DFT results

DFT-r2SCAN gives TlNb4O5F (space group P4/mmm) a density of states within about 0.4 eV of the Fermi level of 0.205 states/eV per atom. Experiment gives unstrained PdMn (P4/mmm) an ordered moment of 4.4 μB (for Mn, neutron diffraction). RPBE gives cubic PdMn (space group Pm-3m) (in the HgMn lattice) a density of states within about 0.4 eV of the Fermi level of 0.570 states/eV per atom and a largest spin moment on one atom of 4.277 μB.